r2SCAN meta-GGA gives BaPtP [#198] a formation enthalpy of -1.3 eV/atom.